Calculated properties

crystal	symmetry	method	remark	result
potassium tantalate (KTaO3)	#221	DFT (r2SCAN)	-	effective hole mass mh* along the direction of largest mass 2.02 m_e; splitting between the top two valence bands at the VBM 0.00 eV; smallest energy separation to the next band among states near the valence band maximum 0.00 eV; splitting between the spin-up and spin-down valence band maxima 0.00 eV
Ba2O6PbTi	#99	DFT (r2SCAN)	or more	effective hole mass mh* along the direction of largest mass 50 m_e
B4WY	#55	r2SCAN+rVV10	-	effective hole mass mh* along the direction of largest mass 2.55 m_e; splitting between the top two valence bands at the VBM 0.00 eV; smallest energy separation to the next band among states near the valence band maximum 0.00 eV; splitting between the spin-up and spin-down valence band maxima 0.00 eV
SeTeW	#186	r2SCAN+rVV10	-	effective hole mass mh* along the direction of largest mass 1.27 m_e; splitting between the top two valence bands at the VBM 0.61 eV; smallest energy separation to the next band among states near the valence band maximum 0.21 eV; splitting between the spin-up and spin-down valence band maxima 0.00 eV
Al2OSe2	#164	a calculation of effective masses (r2SCAN on HSE06's structure, without spin-orbit coupling)	or more	effective hole mass mh* along the direction of largest mass 50 m_e